Computed values

We ran r2SCAN+rVV10 on non-polar orthorhombic (Pbcn) HfO2 with Y on 6.25% of the cation sites and compensating vacancies on 1.56% of the O sites, with the dopants filling adjacent cation planes in turn, normal to the polar phase's c axis (fully relaxed Hf30Y2O63 supercell) (remark: not checked against measurements) and found that its energy relative to the polar orthorhombic Pca2_1 phase is 80.3 meV per formula unit.

When one Xe atom in hydrogenated amorphous silicon, with 10% H (modelled as H12Si108) (at one cell's bottleneck, in a ring of 16 Si atoms, centred 1.33 Å from the nearest atom of the undisturbed glass, closest contact Xe to H 2.43 Å) is calculated with r2SCAN+rVV10 (remark: not checked against measurements; a learned potential made the glass), the energy barrier for permeation from the gas phase to the highest saddle point on the most favourable path through the glass is 3.22 eV, the percolation barrier for diffusion through the glass, measured from the deepest site is 2.60 eV and the ΔZPE (permeation barrier) is 0.02 eV.